First-principles data

At the HSE06 level, Ti₂N₂S in #36 shows a computed bandgap energy of 2.17 eV.
According to PBEsol, the (110) surface of BeCN2 in I-42d (5.4 Å film) has a conduction band minimum below the vacuum level of 1.91 eV.
According to r2SCAN, a neutral Au vacancy (4-fold site) in YAu2GaAl in P4/nmm (30-atom cell) has a mean outward relaxation of the nearest neighbours around the defect of -0.254 Å and a largest displacement of a host atom of 0.257 Å.
According to r2SCAN, Mo₅W₄ in #139 has an average DOS within approximately ±0.4 eV of the Fermi level of 0.522 states/eV per atom.
According to PBEsol, S substituting for Ge (site 1 of 3) in SiGe in P3m1 (1 in 12) has a substitutional energy of 0.74 eV.
At the SevenNet-l3i5 (machine-learned potential) level, NaRuBi2O6 in P21/c (remark: not the ground state) shows a formation enthalpy of -1.22 eV atom⁻¹.
At the rVV10 level, a two-dimensional crystal of Pt₂ZrS₂Se₄ in #8 (1L) shows a cleavage energy of 0.44 J/m2.
According to r2SCAN, lanthanum replacing yttrium in ZrY₂N₃ in #139 (1 out of 10) has a cell length a of 3.405 Å, a cell parameter along the c axis of 14.40 Å, an average bond length at the dopant site (6 nearest neighbors) of 2.505 Å and a relative change in volume per atom of 1.915 %.